DFT results

With HSE06@PBE, we obtain for monoclinic Zn4CdMg3O8 [Pm, #6] a calculated VBM–CBM gap of 2.88 eV.
Calculations on CuInSi [I4mm] with DFT (LDA) yield an E_form of 0.25 eV per atom.